Simulation summary

trigonal HfTi2N3 [P-3m1, no. 164], carbon substitutional on nitrogen (next to 6 Ti), site fraction 1/12 by LDA => average DOS within approximately ±0.4 eV of the Fermi level 0.342 states/eV per atom
orthorhombic TaW2Si6 [Fmmm, no. 69], neutral silicon antisite on the tungsten site, 27-atom simulation cell by LAK => average DOS within approximately ±0.4 eV of the Fermi level 0.238 states/eV per atom